Simulation summary

We ran HSE06 hybrid DFT on Mn2TiSnO6 (space group R3) and found that its electronic dielectric constant is 4.70, its n is 2.17, its Δn is 0.053, its reflectance in the transparent region below the gap is 0.136 and its electronic part of the polarisability (αel) is 14.8 Å³ per formula unit.
When CsCuUSe3 (space group Cmcm) is calculated with HSE06 hybrid DFT, the electronic dielectric constant is 5.88, the n is 2.43, the Δn is 0.518, the reflectance in the transparent region below the gap is 0.173 and the electronic part of the polarisability (αel) is 25.7 Å³ per formula unit.
When CaGaNbO5 (space group C2/c) is calculated with r2SCAN meta-GGA (remark: has imaginary modes), the electronic dielectric constant is 4.19, the n is 2.05, the Δn is 0.086, the reflectance in the transparent region below the gap is 0.118, the electronic part of the polarisability (αel) is 12.7 Å³ per formula unit and the maximum polar LO phonon wavenumber is 826 cm-1.
We ran r²SCAN and r²SCAN+rVV10 on CsSb (space group P212121) and found that its electronic dielectric constant is 6.86, its ionic permittivity is 3.02, its n is 2.62, its Δn is 0.807, its reflectance in the transparent region below the gap is 0.200 and its electronic part of the polarisability (αel) is 14.6 Å³ per formula unit.
When SrAgBiS3 (space group P21/m) is calculated with HSE06 hybrid DFT, the electronic dielectric constant is 7.22, the n is 2.69, the Δn is 0.362, the reflectance in the transparent region below the gap is 0.209 and the electronic part of the polarisability (αel) is 23.5 Å³ per formula unit.
When NiMnTi2O6 (space group R3) is calculated with HSE06 hybrid DFT, the electronic dielectric constant is 5.13, the n is 2.27, the Δn is 0.162, the reflectance in the transparent region below the gap is 0.150 and the electronic part of the polarisability (αel) is 14.5 Å³ per formula unit.
When CaTi3O7 (space group Pnma) is calculated with HSE06 hybrid DFT, the electronic dielectric constant is 3.50, the n is 1.87, the Δn is 0.010, the reflectance in the transparent region below the gap is 0.092 and the electronic part of the polarisability (αel) is 15.8 Å³ per formula unit.
When Li2MnF6 (space group P-3m1) is calculated with HSE06 hybrid DFT, the electronic dielectric constant is 2.45, the n is 1.56, the Δn is 0.023, the reflectance in the transparent region below the gap is 0.048 and the electronic part of the polarisability (αel) is 7.03 Å³ per formula unit.
We ran HSE06 hybrid DFT on Ca4Bi6O13 (space group Amm2) and found that its electronic dielectric constant is 4.72, its n is 2.17, its Δn is 0.197, its reflectance in the transparent region below the gap is 0.137 and its electronic part of the polarisability (αel) is 49.5 Å³ per formula unit.
Experiment gives CaClF (P4/nmm) a refractive index of 1.668 (rorisite, at 589 nm, in the basal plane). We ran r2SCAN meta-GGA on matlockite-type CaClF and found that its electronic dielectric constant is 2.89, its ionic permittivity is 6.89, its n is 1.70, its Δn is 0.029, its reflectance in the transparent region below the gap is 0.067 and its electronic part of the polarisability (αel) is 4.74 Å³ per formula unit.
When 1:2 ordered perovskite Sr3NiTa2O9 is calculated with HSE06 hybrid DFT, the electronic dielectric constant is 4.11, the n is 2.03, the Δn is 0.013, the reflectance in the transparent region below the gap is 0.115 and the electronic part of the polarisability (αel) is 23.3 Å³ per formula unit.
When SrLaMnSnO6 (space group P1) is calculated with HSE06 hybrid DFT, the electronic dielectric constant is 4.45, the n is 2.11, the Δn is 0.082, the reflectance in the transparent region below the gap is 0.127 and the electronic part of the polarisability (αel) is 16.4 Å³ per formula unit.
When K3NbS4 (space group Pnma) is calculated with r²SCAN and r²SCAN+rVV10, the electronic dielectric constant is 3.71, the ionic permittivity is 4.29, the n is 1.93, the Δn is 0.043, the reflectance in the transparent region below the gap is 0.100 and the electronic part of the polarisability (αel) is 26.0 Å³ per formula unit.
We ran r2SCAN meta-GGA on Y2ScN3 (space group P-3m1) and found that its electronic dielectric constant is 9.93, its ionic permittivity is 59.4, its n is 3.15, its Δn is 0.021, its reflectance in the transparent region below the gap is 0.269 and its electronic part of the polarisability (αel) is 14.5 Å³ per formula unit.
When TiGeSe4 (space group Cmc21) is calculated with r²SCAN and r²SCAN+rVV10, the electronic dielectric constant is 10.8, the ionic permittivity is 3.43, the n is 3.28, the Δn is 0.815, the reflectance in the transparent region below the gap is 0.284 and the electronic part of the polarisability (αel) is 25.1 Å³ per formula unit.
We ran r²SCAN+U and HSE06 on Co2P2O7 (space group P21/c) and found that its electronic dielectric constant is 3.07, its ionic permittivity is 6.13, its n is 1.75, its Δn is 0.030, its reflectance in the transparent region below the gap is 0.075 and its electronic part of the polarisability (αel) is 11.5 Å³ per formula unit.
Measurements on LaSc3(BO3)4 (phase not stated) find a refractive index of 1.828 (single crystal, at 1000 nm, along x). We ran HSE06 hybrid DFT on beta-LaSc3(BO3)4 (space group R32) and found that its electronic dielectric constant is 3.29, its n is 1.81, its Δn is 0.083, its reflectance in the transparent region below the gap is 0.084 and its electronic part of the polarisability (αel) is 23.0 Å³ per formula unit.
We ran HSE06 hybrid DFT on C9H11MnN9O2 (space group C2/c) and found that its electronic dielectric constant is 3.00, its n is 1.73, its Δn is 0.419, its reflectance in the transparent region below the gap is 0.072 and its electronic part of the polarisability (αel) is 29.3 Å³ per formula unit.
When Bi2GeS4 (space group Pnma) is calculated with r²SCAN and r²SCAN+rVV10, the electronic dielectric constant is 12.4, the ionic permittivity is 42.2, the n is 3.52, the Δn is 0.391, the reflectance in the transparent region below the gap is 0.310 and the electronic part of the polarisability (αel) is 32.5 Å³ per formula unit.
When tokyoite (Ba2MnV2O8(OH)) is calculated with r²SCAN+U and HSE06 (remark: has imaginary modes), the electronic dielectric constant is 3.72, the n is 1.93, the Δn is 0.089, the reflectance in the transparent region below the gap is 0.100, the electronic part of the polarisability (αel) is 23.3 Å³ per formula unit and the maximum polar LO phonon wavenumber is 3067 cm-1.
When AgAlS2 (chalcopyrite, I-42d) is measured, the refractive index is 2.3. We ran HSE06 hybrid DFT on AgAlS2 (space group R3m) and found that its electronic dielectric constant is 6.36, its n is 2.52, its Δn is 0.191, its reflectance in the transparent region below the gap is 0.187 and its electronic part of the polarisability (αel) is 11.3 Å³ per formula unit.
When SrCuP2O7 (space group P21/c) is calculated with r²SCAN and HSE06, the electronic dielectric constant is 2.81, the ionic permittivity is 4.43, the n is 1.68, the Δn is 0.061, the reflectance in the transparent region below the gap is 0.064 and the electronic part of the polarisability (αel) is 12.3 Å³ per formula unit.
We ran r2SCAN meta-GGA on La2CuAlS5 (space group Cmc21) and found that its electronic dielectric constant is 7.26, its ionic permittivity is 10.9, its n is 2.69, its Δn is 0.038, its reflectance in the transparent region below the gap is 0.210 and its electronic part of the polarisability (αel) is 30.8 Å³ per formula unit.
We ran r²SCAN and r²SCAN+rVV10 on ZnIn2Se2S2 (space group P1) and found that its electronic dielectric constant is 6.23, its ionic permittivity is 3.37, its n is 2.50, its Δn is 0.036, its reflectance in the transparent region below the gap is 0.183 and its electronic part of the polarisability (αel) is 26.8 Å³ per formula unit.